We ran rev-vdW-DF2//r2SCAN+rVV10 on MoO2Cl2 adsorbed on a full inhibitor layer of acetylacetone (enol) (bound by Hacac + NH2* → C5H7O2* + NH3; 3.4 per nm²) on amorphous Si3N4 with 4.3 NH2 and 4.3 NH per nm² (1.16 nm² cell) (remark: not checked against measurements; one patch of a glass that a learned potential made; the slab has a lower form) and found that its molecular adsorption energy (negative if bound) is -0.84 eV.